{"compound": "Mg₃CdO₄", "space_group": "Imm2, orthorhombic", "method": "AM05", "harmonic average of the effective mass of holes over crystal directions [m_e]": 1.989}
{"compound": "MgCd₄Se₃Te₂", "space_group": "R3m, rhombohedral", "method": "DFT-PBEsol", "harmonic average of the effective mass of holes over crystal directions [m_e]": 0.185, "polycrystalline shear modulus in the Voigt-Reuss-Hill approximation [GPa]": 14.46, "Hill Young's modulus EH [GPa]": 39.22, "C11 [GPa]": 70.02, "C12 [GPa]": 35.85}
{"compound": "Sr4As2HBr", "space_group": "R-3m", "method": "DFT (LDA)", "harmonic average of the effective mass of holes over crystal directions [m_e]": 0.720}
{"compound": "ZnIn₂GeO₆", "space_group": "R3, rhombohedral", "method": "DFT-PBEsol", "harmonic average of the effective mass of holes over crystal directions [m_e]": 1.879, "polycrystalline shear modulus in the Voigt-Reuss-Hill approximation [GPa]": 59.28, "Hill Young's modulus EH [GPa]": 156.6, "C11 [GPa]": 287.6, "C12 [GPa]": 142.9}